Relaxed structures from a DFT study of PF3 adsorbed on Rh(100)

They can include metastable forms and reference structures, such as a clean host or a free molecule. Learned potentials proposed many of the starting structures, and made any amorphous part.

A slab (F3PRh80), relaxed in rev-vdW-DF2 with the first 48 atoms held:
84
Lattice="10.7803 0 0 0 10.7803 0 0 0 25" pbc="T T F"
Rh 0 0 6
Rh 2.695 0 6
Rh 5.39 0 6
Rh 8.085 0 6
Rh 0 2.695 6
Rh 2.695 2.695 6
Rh 5.39 2.695 6
Rh 8.085 2.695 6
Rh 0 5.39 6
Rh 2.695 5.39 6
Rh 5.39 5.39 6
Rh 8.085 5.39 6
Rh 0 8.085 6
Rh 2.695 8.085 6
Rh 5.39 8.085 6
Rh 8.085 8.085 6
Rh 1.347 1.347 7.906
Rh 4.043 1.347 7.906
Rh 6.738 1.347 7.906
Rh 9.433 1.347 7.906
Rh 1.347 4.043 7.906
Rh 4.043 4.043 7.906
Rh 6.738 4.043 7.906
Rh 9.433 4.043 7.906
Rh 1.347 6.738 7.906
Rh 4.043 6.738 7.906
Rh 6.738 6.738 7.906
Rh 9.433 6.738 7.906
Rh 1.347 9.433 7.906
Rh 4.043 9.433 7.906
Rh 6.738 9.433 7.906
Rh 9.433 9.433 7.906
Rh 0 0 9.811
Rh 2.695 0 9.811
Rh 5.39 0 9.811
Rh 8.085 0 9.811
Rh 0 2.695 9.811
Rh 2.695 2.695 9.811
Rh 5.39 2.695 9.811
Rh 8.085 2.695 9.811
Rh 0 5.39 9.811
Rh 2.695 5.39 9.811
Rh 5.39 5.39 9.811
Rh 8.085 5.39 9.811
Rh 0 8.085 9.811
Rh 2.695 8.085 9.811
Rh 5.39 8.085 9.811
Rh 8.085 8.085 9.811
Rh 1.348 1.348 11.73
Rh 9.432 1.348 11.73
Rh 4.045 1.351 11.735
Rh 6.736 1.352 11.734
Rh 1.352 4.043 11.733
Rh 4.045 4.045 11.739
Rh 6.734 4.047 11.74
Rh 9.428 4.044 11.734
Rh 1.351 6.736 11.734
Rh 4.043 6.738 11.739
Rh 6.737 6.737 11.739
Rh 9.43 6.736 11.735
Rh 1.348 9.432 11.73
Rh 4.044 9.429 11.734
Rh 6.737 9.429 11.733
Rh 9.433 9.432 11.73
Rh 0 0 13.555
Rh 2.696 0 13.555
Rh 8.084 0 13.555
Rh 0 2.696 13.555
Rh 2.692 2.691 13.557
Rh 5.391 2.684 13.557
Rh 8.089 2.691 13.557
Rh 0.001 5.39 13.552
Rh 2.684 5.386 13.556
Rh 8.096 5.387 13.556
Rh 0 8.084 13.556
Rh 2.69 8.09 13.557
Rh 5.392 8.096 13.556
Rh 8.09 8.089 13.557
Rh 5.39 10.778 13.552
Rh 5.391 5.388 13.697
P 5.34 5.555 15.835
F 6.578 6.16 16.609
F 4.215 6.399 16.557
F 5.187 4.236 16.692

A slab (F3PRh80), relaxed in rev-vdW-DF2 with the first 48 atoms held:
84
Lattice="10.7803 0 0 0 10.7803 0 0 0 25" pbc="T T F"
Rh 0 0 6
Rh 2.695 0 6
Rh 5.39 0 6
Rh 8.085 0 6
Rh 0 2.695 6
Rh 2.695 2.695 6
Rh 5.39 2.695 6
Rh 8.085 2.695 6
Rh 0 5.39 6
Rh 2.695 5.39 6
Rh 5.39 5.39 6
Rh 8.085 5.39 6
Rh 0 8.085 6
Rh 2.695 8.085 6
Rh 5.39 8.085 6
Rh 8.085 8.085 6
Rh 1.347 1.347 7.906
Rh 4.043 1.347 7.906
Rh 6.738 1.347 7.906
Rh 9.433 1.347 7.906
Rh 1.347 4.043 7.906
Rh 4.043 4.043 7.906
Rh 6.738 4.043 7.906
Rh 9.433 4.043 7.906
Rh 1.347 6.738 7.906
Rh 4.043 6.738 7.906
Rh 6.738 6.738 7.906
Rh 9.433 6.738 7.906
Rh 1.347 9.433 7.906
Rh 4.043 9.433 7.906
Rh 6.738 9.433 7.906
Rh 9.433 9.433 7.906
Rh 0 0 9.811
Rh 2.695 0 9.811
Rh 5.39 0 9.811
Rh 8.085 0 9.811
Rh 0 2.695 9.811
Rh 2.695 2.695 9.811
Rh 5.39 2.695 9.811
Rh 8.085 2.695 9.811
Rh 0 5.39 9.811
Rh 2.695 5.39 9.811
Rh 5.39 5.39 9.811
Rh 8.085 5.39 9.811
Rh 0 8.085 9.811
Rh 2.695 8.085 9.811
Rh 5.39 8.085 9.811
Rh 8.085 8.085 9.811
Rh 1.346 1.349 11.739
Rh 4.039 1.35 11.735
Rh 6.741 1.349 11.734
Rh 9.433 1.348 11.739
Rh 1.344 4.039 11.74
Rh 4.038 4.041 11.734
Rh 6.742 4.042 11.733
Rh 9.435 4.04 11.739
Rh 1.346 6.733 11.734
Rh 4.042 6.737 11.73
Rh 6.738 6.738 11.73
Rh 9.435 6.734 11.735
Rh 1.347 9.437 11.733
Rh 4.043 9.433 11.73
Rh 6.738 9.433 11.73
Rh 9.434 9.436 11.734
Rh 5.39 0.001 13.556
Rh 2.707 2.698 13.556
Rh 5.391 2.696 13.552
Rh 8.075 2.698 13.556
Rh 0.002 5.402 13.557
Rh 2.699 5.394 13.556
Rh 5.39 5.389 13.555
Rh 8.081 5.394 13.557
Rh 0 8.087 13.552
Rh 2.694 8.085 13.555
Rh 5.39 8.085 13.555
Rh 8.086 8.085 13.556
Rh 0.002 10.77 13.556
Rh 2.699 10.776 13.557
Rh 8.081 10.776 13.557
Rh 0.001 2.696 13.698
P 10.716 2.588 15.838
F 9.671 1.659 16.574
F 1.219 2.121 16.633
F 10.432 3.907 16.663

A slab (F3PRh80), relaxed in rev-vdW-DF2 with the first 48 atoms held:
84
Lattice="10.7803 0 0 0 10.7803 0 0 0 25" pbc="T T F"
Rh 0 0 6
Rh 2.695 0 6
Rh 5.39 0 6
Rh 8.085 0 6
Rh 0 2.695 6
Rh 2.695 2.695 6
Rh 5.39 2.695 6
Rh 8.085 2.695 6
Rh 0 5.39 6
Rh 2.695 5.39 6
Rh 5.39 5.39 6
Rh 8.085 5.39 6
Rh 0 8.085 6
Rh 2.695 8.085 6
Rh 5.39 8.085 6
Rh 8.085 8.085 6
Rh 1.347 1.347 7.906
Rh 4.043 1.347 7.906
Rh 6.738 1.347 7.906
Rh 9.433 1.347 7.906
Rh 1.347 4.043 7.906
Rh 4.043 4.043 7.906
Rh 6.738 4.043 7.906
Rh 9.433 4.043 7.906
Rh 1.347 6.738 7.906
Rh 4.043 6.738 7.906
Rh 6.738 6.738 7.906
Rh 9.433 6.738 7.906
Rh 1.347 9.433 7.906
Rh 4.043 9.433 7.906
Rh 6.738 9.433 7.906
Rh 9.433 9.433 7.906
Rh 0 0 9.811
Rh 2.695 0 9.811
Rh 5.39 0 9.811
Rh 8.085 0 9.811
Rh 0 2.695 9.811
Rh 2.695 2.695 9.811
Rh 5.39 2.695 9.811
Rh 8.085 2.695 9.811
Rh 0 5.39 9.811
Rh 2.695 5.39 9.811
Rh 5.39 5.39 9.811
Rh 8.085 5.39 9.811
Rh 0 8.085 9.811
Rh 2.695 8.085 9.811
Rh 5.39 8.085 9.811
Rh 8.085 8.085 9.811
Rh 1.352 1.347 11.733
Rh 4.044 1.346 11.739
Rh 6.734 1.344 11.74
Rh 9.428 1.346 11.734
Rh 1.348 4.042 11.73
Rh 4.045 4.039 11.735
Rh 6.737 4.038 11.734
Rh 9.433 4.042 11.73
Rh 1.348 6.738 11.73
Rh 4.044 6.741 11.734
Rh 6.737 6.742 11.733
Rh 9.433 6.738 11.73
Rh 1.351 9.434 11.734
Rh 4.043 9.433 11.739
Rh 6.735 9.435 11.739
Rh 9.429 9.435 11.735
Rh 0.002 0 13.552
Rh 2.685 0.002 13.556
Rh 8.097 0.001 13.557
Rh 0 2.694 13.555
Rh 2.691 2.7 13.557
Rh 5.393 2.706 13.556
Rh 8.089 2.699 13.556
Rh 0 5.39 13.555
Rh 2.696 5.39 13.556
Rh 5.391 5.391 13.552
Rh 8.084 5.39 13.555
Rh 0 8.086 13.556
Rh 2.691 8.081 13.557
Rh 5.394 8.074 13.556
Rh 8.089 8.082 13.557
Rh 5.391 0 13.698
P 5.261 10.735 15.838
F 4.702 1.21 16.618
F 4.398 9.635 16.574
F 6.588 10.547 16.676

A slab (F3PRh80), relaxed in rev-vdW-DF2 with the first 48 atoms held:
84
Lattice="10.7803 0 0 0 10.7803 0 0 0 25" pbc="T T F"
Rh 0 0 6
Rh 2.695 0 6
Rh 5.39 0 6
Rh 8.085 0 6
Rh 0 2.695 6
Rh 2.695 2.695 6
Rh 5.39 2.695 6
Rh 8.085 2.695 6
Rh 0 5.39 6
Rh 2.695 5.39 6
Rh 5.39 5.39 6
Rh 8.085 5.39 6
Rh 0 8.085 6
Rh 2.695 8.085 6
Rh 5.39 8.085 6
Rh 8.085 8.085 6
Rh 1.347 1.347 7.906
Rh 4.043 1.347 7.906
Rh 6.738 1.347 7.906
Rh 9.433 1.347 7.906
Rh 1.347 4.043 7.906
Rh 4.043 4.043 7.906
Rh 6.738 4.043 7.906
Rh 9.433 4.043 7.906
Rh 1.347 6.738 7.906
Rh 4.043 6.738 7.906
Rh 6.738 6.738 7.906
Rh 9.433 6.738 7.906
Rh 1.347 9.433 7.906
Rh 4.043 9.433 7.906
Rh 6.738 9.433 7.906
Rh 9.433 9.433 7.906
Rh 0 0 9.811
Rh 2.695 0 9.811
Rh 5.39 0 9.811
Rh 8.085 0 9.811
Rh 0 2.695 9.811
Rh 2.695 2.695 9.811
Rh 5.39 2.695 9.811
Rh 8.085 2.695 9.811
Rh 0 5.39 9.811
Rh 2.695 5.39 9.811
Rh 5.39 5.39 9.811
Rh 8.085 5.39 9.811
Rh 0 8.085 9.811
Rh 2.695 8.085 9.811
Rh 5.39 8.085 9.811
Rh 8.085 8.085 9.811
Rh 1.344 1.346 11.734
Rh 4.046 1.345 11.735
Rh 6.74 1.345 11.739
Rh 9.432 1.347 11.739
Rh 1.347 4.042 11.73
Rh 4.043 4.042 11.73
Rh 6.739 4.038 11.733
Rh 9.431 4.039 11.734
Rh 1.347 6.738 11.73
Rh 4.043 6.738 11.73
Rh 6.739 6.742 11.734
Rh 9.431 6.741 11.735
Rh 1.343 9.434 11.734
Rh 4.047 9.434 11.734
Rh 6.741 9.436 11.74
Rh 9.432 9.434 11.739
Rh 0.01 -0.001 13.556
Rh 2.693 0 13.552
Rh 5.379 -0.001 13.557
Rh 0.004 2.699 13.557
Rh 2.695 2.694 13.555
Rh 5.386 2.699 13.557
Rh 8.082 2.706 13.556
Rh 2.695 5.39 13.555
Rh 5.391 5.39 13.555
Rh 8.085 5.39 13.552
Rh 10.779 5.39 13.556
Rh 0.004 8.081 13.557
Rh 2.695 8.086 13.555
Rh 5.386 8.081 13.556
Rh 8.082 8.074 13.556
Rh 8.084 0 13.698
P 8.211 0.024 15.838
F 9.015 1.162 16.585
F 8.835 9.574 16.609
F 6.875 0.134 16.676

A slab (F3PRh80), relaxed in rev-vdW-DF2 with the first 48 atoms held:
84
Lattice="10.7803 0 0 0 10.7803 0 0 0 25" pbc="T T F"
Rh 0 0 6
Rh 2.695 0 6
Rh 5.39 0 6
Rh 8.085 0 6
Rh 0 2.695 6
Rh 2.695 2.695 6
Rh 5.39 2.695 6
Rh 8.085 2.695 6
Rh 0 5.39 6
Rh 2.695 5.39 6
Rh 5.39 5.39 6
Rh 8.085 5.39 6
Rh 0 8.085 6
Rh 2.695 8.085 6
Rh 5.39 8.085 6
Rh 8.085 8.085 6
Rh 1.347 1.347 7.906
Rh 4.043 1.347 7.906
Rh 6.738 1.347 7.906
Rh 9.433 1.347 7.906
Rh 1.347 4.043 7.906
Rh 4.043 4.043 7.906
Rh 6.738 4.043 7.906
Rh 9.433 4.043 7.906
Rh 1.347 6.738 7.906
Rh 4.043 6.738 7.906
Rh 6.738 6.738 7.906
Rh 9.433 6.738 7.906
Rh 1.347 9.433 7.906
Rh 4.043 9.433 7.906
Rh 6.738 9.433 7.906
Rh 9.433 9.433 7.906
Rh 0 0 9.811
Rh 2.695 0 9.811
Rh 5.39 0 9.811
Rh 8.085 0 9.811
Rh 0 2.695 9.811
Rh 2.695 2.695 9.811
Rh 5.39 2.695 9.811
Rh 8.085 2.695 9.811
Rh 0 5.39 9.811
Rh 2.695 5.39 9.811
Rh 5.39 5.39 9.811
Rh 8.085 5.39 9.811
Rh 0 8.085 9.811
Rh 2.695 8.085 9.811
Rh 5.39 8.085 9.811
Rh 8.085 8.085 9.811
Rh 1.349 1.344 11.734
Rh 4.042 1.343 11.733
Rh 6.737 1.347 11.73
Rh 9.433 1.347 11.73
Rh 1.349 4.046 11.735
Rh 4.042 4.047 11.734
Rh 6.737 4.043 11.73
Rh 9.433 4.043 11.73
Rh 1.348 6.738 11.739
Rh 4.039 6.741 11.74
Rh 6.734 6.74 11.734
Rh 9.437 6.739 11.733
Rh 1.348 9.432 11.739
Rh 4.04 9.43 11.74
Rh 6.734 9.431 11.735
Rh 9.437 9.432 11.734
Rh 2.699 0.011 13.556
Rh 5.394 0.004 13.557
Rh 8.085 -0.001 13.555
Rh 10.776 0.005 13.557
Rh 0.001 2.695 13.556
Rh 2.696 2.695 13.552
Rh 5.389 2.695 13.555
Rh 8.085 2.695 13.555
Rh 2.699 5.379 13.556
Rh 5.394 5.386 13.557
Rh 8.085 5.391 13.555
Rh 10.776 5.386 13.557
Rh 5.402 8.085 13.557
Rh 8.087 8.085 13.552
Rh 10.77 8.085 13.556
Rh 2.696 8.085 13.698
P 2.553 8.105 15.837
F 1.885 6.893 16.601
F 1.78 9.266 16.581
F 3.886 8.171 16.684
